Calculated properties

Ga replacing Si near the interface of SiO₂ on the polar Al₀.₂₅Ga₀.₇₅N surfaces, 2.0 Å into the amorphous SiO2 from interface 2, the N face, (000-1), of Al0.25Ga0.75N against SiO2, at a site bonded to 1 N + 3 O, Fermi level at the VBM of Al0.25Ga0.75N, against α-Ga and Si
functional: DFT-HSE06
remark: one site in one model; not converged with the cell's size; a broken-symmetry spin state; a hybrid's energy for a metal is a doubtful reference; not checked against measurements
formation energy (charge +1): 4.24 eV

amorphous indium gallium zinc oxide with an atomic ratio of In:Ga:Zn = 2:1:3, Zn atom (bonded to 4 O; 3.12 Å from the defect) at interstitial H (charge -1; as H on metal; nearest metals Ga at 1.6 Å, Zn at 1.9 Å, Zn at 3.1 Å, In at 3.2 Å and In at 3.3 Å)
functional: DFT-r2SCAN
remark: such values missed their lab check; a learned potential made the glass; usually not the lowest form at this charge; includes a lasting rearrangement of the glass
quadrupole coupling C_Q of ⁶⁷Zn: 20.0 MHz
field-gradient asymmetry η: 0.52

RuSi (space group Pm-3m), Pd migration by the vacancy mechanism, on Ru's site, paired with a vacancy of Ru
functional: PBEsol on r²SCAN geometries
remark: the same calculation in r2SCAN missed its lab check; may not be converged with the cell's size; an upper bound
activation energy of diffusion at a fixed vacancy concentration: 3.53 eV

an O vacancy holding one H in amorphous In-La oxide (In:La = 5:1), mean over sites, Fermi level at the conduction band minimum, against ½O2 and ½H2
functional: HISS
remark: a learned potential made the glass; not checked against measurements
formation energy (charge +1): 3.51 eV

amorphous Ta2O5, one Kr atom, at one cell's bottleneck, in a ring of 6 Ta and 6 O atoms, centred 1.27 Å from the nearest atom of the undisturbed glass, closest contact Kr to O 2.65 Å, at the transition state
functional: r²SCAN+rVV10
remark: a learned potential made the glass; bonds of the glass change
Bader charge of Kr: 0.06 e
largest displacement of an atom of the glass: 1.46 Å
strain energy of the glass: 2.39 eV

dissociation of adsorbed SiH₃N(CH₃)₂ into adsorbed N(CH₃)₂ and SiH₃ on Si-terminated TaSi₂(10-12) with 6.5 preadsorbed I atoms per nm², cell cross-section 1.53 nm^2
functional: harmonic transition-state theory on optB88-vdW//rev-vdW-DF2
remark: the same calculation in rev-vdW-DF2 missed its lab check on clean surfaces' barriers; the surface itself rearranges; the layer rearranges into a higher form than its reference, and a lower one may exist; the search may have missed a lower arrangement of the layer; may be too fast, as any rise to the separated fragments isn't counted
log10 of the reaction probability per collision from the gas (300 °C, if the layer doesn't block it): -30.2

rutile SnO2 (space group P42/mnm), Sb on Sn's site next to Zn on Sn's site, in its lowest form at each charge
functional: DFT-r2SCAN
remark: not checked against measurements
relaxation volume (charge -1, Fermi level at the valence band top): -1.7 Å³
relaxation volume (charge -1, Fermi level at the conduction band bottom): -10.3 Å³
slope of the formation energy with tensile biaxial strain in the (001) plane (charge -1, Fermi level at the valence band top): 8 meV/%
slope of the formation energy with tensile strain under uniaxial stress along [100] (charge -1, Fermi level at the valence band top): 2 meV/%

solid Cr(C15H39N4Si3) (C15H39N4Si3 has SMILES C[Si](C)(C)[N-]CCN(CC[N-][Si](C)(C)C)CC[N-][Si](C)(C)C), 4 formula units per primitive cell of the P21/c molecular crystal
functional: r²SCAN+rVV10//rev-vdW-DF2
remark: the same calculation in rev-vdW-DF2 missed its lab check on differences between like compounds
static sublimation energy (no vibrations): 118.8 kJ/mol
sublimation enthalpy at 298 K (estimated as the static energy minus 2RT): 113.8 kJ/mol

the reaction AlCl2F* → AlCl2* + F* on Al-terminated Ni2Al3(10-11)
functional: optB88-vdW//rev-vdW-DF2
remark: the same calculation in rev-vdW-DF2 missed its lab check
activation barrier from the adsorbed reactant: 0.60 eV
energy of the transition state relative to the gas-phase reactant: -2.07 eV

Ce-substituted α-Ga₂O₃ (R-3c, 1.56% Ce on the Ga site, 6.5×10²⁰ cm⁻³), neutral dopants in a periodic supercell, undoped r2SCAN lattice parameters, without SOC
functional: TASK on r²SCAN geometries
remark: not checked against measurements; dopant states pin the Fermi level, so the carrier count is an estimate
band velocity relative to the undoped band's (corrected for the array's band folding, conduction band, at the level that one electron per dopant would reach): 0.98
spectral weight kept by the unfolded band (conduction band, at the level that one electron per dopant would reach): 95 %
share of the band on Ce (conduction band, at the level that one electron per dopant would reach): 1.8 %
share of the band on the replaced atom before doping (conduction band, at the level that one electron per dopant would reach): 0.9 %

clean Co(0001), band of the bend of NH bonded to C and two Co (the 3rd highest in wavenumber of 3 such; one mode per cell) at the reacting site after the step aniline → NHPh* + H* (aniline dissociates at a bond to H), supercell cross-section 0.8 nm²
functional: r²SCAN+rVV10
remark: not checked against measurements; the product may have lower forms
infrared intensity (per cell, field normal to the surface): 5.0 km/mol

hafnium zirconate (HfZrO₄) (space group Pc, monoclinic), Ag-for-Hf substitution (Ag_Hf), polar orthorhombic phase, Hf and Zr in alternate (001) planes, charge -1, atom: O with 2 Zr at 2.06 to 2.17 Å, 1 Hf at 2.09 Å and 1 Ag at 2.58 Å, 2.6 Å from the defect
functional: HSE06 ΔSCF on r²SCAN geometries
remark: such values missed their lab check
core-level O 1s binding-energy shift (relative to the same site in the perfect crystal): -0.82 eV
core-level O 1s binding-energy shift (relative to the mean over O's sites in the perfect crystal): -0.57 eV

atomic N on the Al-terminated NiAl(100) surface, 1.5 N atoms/nm², most stable site
functional: r²SCAN+rVV10 on rescaled rev-vdW-DF2 geometries
remark: the same calculation in rev-vdW-DF2 missed its lab check on pure metals; the clean slab may be magnetic
adsorption energy (N taken from gaseous NH3 minus 3/2 H2, negative if exothermic): -0.61 eV

amorphous oxide of In and Zn in the atomic ratio 1:5, In atom (neighbours O at 2.11, 2.12 and 2.18 Å; nearest metal Zn at 2.85 Å; 1.72 Å from the defect) with the most spin in its sphere at an O vacancy with one H 2.7 Å away (charge 0; as H on metal; the missing O was bonded to 1 In and 2 Zn; the metals nearest to the vacant site are In at 1.7 Å, Zn at 2.2 Å, Zn at 2.5 Å, Zn at 2.6 Å and Zn at 3.1 Å)
functional: LAK on r²SCAN geometries
remark: not checked against measurements; a learned potential made the glass; the isotropic part lacks core polarization; this form is never the stable one in HSE06
isotropic ¹¹⁵In hyperfine coupling: 4558 MHz
principal ¹¹⁵In hyperfine value (smallest in size): 4448 MHz
principal ¹¹⁵In hyperfine value (middle in size): 4453 MHz
principal ¹¹⁵In hyperfine value (largest in size): 4772 MHz

amorphous indium gallium zinc oxide with an atomic ratio of In:Ga:Zn = 1:4:1, In atom (neighbours O at 2.05, 2.07, 2.12, 2.33 and 2.44 Å; nearest metal Zn at 3.07 Å), melt-quench model no. 7, without defects
functional: DFT-r2SCAN
remark: not checked against measurements; a learned potential made the glass
initial-state In 1s binding-energy shift (relative to its element's mean in the defect-free film): 0.67 eV

wolfram (W) (space group Im-3m, cubic), ordered alloy with Rh substituting for 1 of 16 W atoms, neutral W₁₅Rh supercell, space group Pm-3m, uniaxial tension along [100], transverse stresses relaxed
functional: DFT-r2SCAN
volume change (at 13.9% tensile strain): 4.1 %
volume change (at 15% tensile strain): 4.2 %
volume change (at 16.2% tensile strain): 4.1 %
volume change (at 17.5% tensile strain): 3.9 %

α-cristobalite SiO₂(101) with 4.9 Q³ silanols/nm², surface O atom (bonded to Si, and to Cu of the adsorbate; 0.4 Å below the adsorbate-free surface's top heavy atom) beside the adsorbed product of the step O-Cu(hfac)* + HCOOH → O-Cu(O2CH)* + Hhfac (earlier: Cu(hfac)2 binds at O-H and loses hfac as Hhfac), surface concentration Γ = 0.61 nm⁻²
functional: r²SCAN on r²SCAN+rVV10 geometries
remark: the product may have lower forms
Bader charge of O (ground state): -1.44 e
Bader charge of O (with the core hole, counting its charge): -0.83 e

clean Al(111), reaction Co(C5H5)(CO)* → Co(C5H5)* + CO* (further dissociation; following CoCp(CO)2 → Co(C5H5)(CO)* + CO*; the grafted Co is bonded to three Al of the surface), periodic surface cell, 1.10 nm²
functional: transition-state theory on r²SCAN+rVV10
remark: not checked against measurements
log10 of the rate constant of crossing the barrier in s⁻¹ (100 °C): 4.7
log10 of the rate constant of crossing the barrier in s⁻¹ (200 °C): 6.4
log10 of the rate constant of crossing the barrier in s⁻¹ (300 °C): 7.5
log10 of the rate constant of crossing the barrier in s⁻¹ (400 °C): 8.3

diantimony tritelluride (Sb₂Te₃), primary knock-on tellurium atom, tetradymite structure, primary knock-on atom coordinated by 3 Sb, 140-atom simulation cell at 0 K with the r2SCAN+rVV10 lattice, recoil roughly antiparallel to one bond (about 3° off), 86° from the nearest bond direction, 122° from [0001], straight-line path passing 1.2 Å from the Te atom 3.7 Å ahead, single 11.9 eV recoil event
functional: r²SCAN molecular dynamics
potential energy over the perfect crystal's (at 885.47 fs): 5.50 eV

amorphous oxide of In and Zn in the atomic ratio 2:1, In atom (bonded to 5 O; 3.93 Å from the defect) at an O vacancy (charge +2; the missing O was bonded to 3 In and 1 Zn; nearest metals Zn at 2.0 Å, In at 2.4 Å, In at 2.5 Å, In at 2.6 Å and In at 3.3 Å)
functional: DFT-r2SCAN
remark: not checked against measurements; a learned potential made the glass; without the cell's charged background, about 0.2 eV higher per unit of positive charge; with the core hole its sign may differ
initial-state In 1s binding-energy shift (relative to its element's mean in the defect-free film): 0.06 eV
initial-state In 1s binding-energy shift (relative to the same atom without the defect): 0.20 eV

interstitial H in amorphous In-Mg-O with an In/Mg atomic ratio of 5/1, site mean
functional: HSE06 (relaxed in HSE06) + transition-state theory with r²SCAN prefactors
remark: a learned potential made the glass; not checked against measurements; leaves out hops that are too fast for the theory, which lowers the mean
log10 of the lowest-barrier hop's rate per second (charge +1, the proton moves to another O, at 400 °C): 8.9

amorphous In-Zn oxide (In:Zn = 5:1), Zn atom (bonded to 4 O; 3.61 Å from the defect) at interstitial H (charge -1; as H on metal; nearest metals In at 1.9 Å, In at 1.9 Å, In at 3.2 Å, In at 3.2 Å and In at 3.5 Å)
functional: DFT-r2SCAN
remark: such values missed their lab check; a learned potential made the glass; usually not the lowest form at this charge; includes a lasting rearrangement of the glass; the sign means little, as η is near 1
quadrupole coupling C_Q of ⁶⁷Zn: -16.7 MHz
field-gradient asymmetry η: 0.92

second transition state in the aqueous cleavage of the Si-O bond of Si(CH2Cl)(CH3)2-OSiH3 (a cluster model of a silylated oxide or low-k film) by OH⁻, 3 further explicit waters, etchant at 1 mol/L, associative path; at this point: Si-O breaks
functional: ωB97M-V/SMD//B3LYP-D4
Si-O Wiberg bond order (bond to the leaving group): 0.14
intrinsic atomic orbital charge on the central Si: 1.53 e
intrinsic atomic orbital charge on the leaving O: -1.07 e

zircon (ZrSiO₄), defect pair of a La-for-Zr substitution and an O monovacancy (La_Zr–V_O), charge 0, spin 1/2, about Cs symmetry, nucleus: O with 1 Si at 1.63 Å and 2 Zr at 2.13 to 2.34 Å, 3.3 Å from the atom with the most spin, mean of 2 alike
functional: DFT-HSE06
remark: this charge is never the stable one
principal ¹⁷O hyperfine value (smallest in size): -2.26 MHz
principal ¹⁷O hyperfine value (middle in size): -2.42 MHz
principal ¹⁷O hyperfine value (largest in size): -7.59 MHz
core-polarization part of the isotropic ¹⁷O hyperfine coupling: 1.20 MHz